Y3HfRh4 (P4/mmm), (100) surface, ending in half a plane of Rh over Y3Hf / r²SCAN / work function: 3.74 eV
C15 ZrMo2(110) surface, top layer Mo, then ZrMo / r²SCAN / work function: 3.76 eV
PrCrB4(010) surface (#55), top layer 2 B, then Pr / r²SCAN / work function: 3.55 eV
GeAsTe3 (P21/m), (10-1) surface, ending in Te over Te and Ge / r²SCAN+rVV10 / work function: 4.92 eV
SrPd2Bi2 (P21/m), (100) surface, ending in Bi over SrPdBi / r²SCAN+rVV10 / work function: 3.97 eV
SrCaSnN(010) surface (#63), top layer half a plane of Sr, then Sn / r²SCAN / work function: 2.19 eV
CoIr4(101) surface (#87), top layer Co, then Ir / r²SCAN / work function: 4.68 eV
Rb2In3(110) surface (#139), top layer In, then RbIn / r²SCAN / work function: 3.29 eV
BaTi2As2O (P4/mmm), (001) surface, ending in half a plane of Ba over As / r²SCAN / work function: 1.26 eV
Ti2Ir(001) surface (#139), top layer Ti, then Ir / r²SCAN / work function: 4.28 eV
ScNiPtCu(001) surface (#47), top layer ScNi, then PtCu / r²SCAN / work function: 3.79 eV
D024 ZrPt3(10-11) surface, top layer half a plane of Pt, then ZrPt3 / r²SCAN / work function: 4.79 eV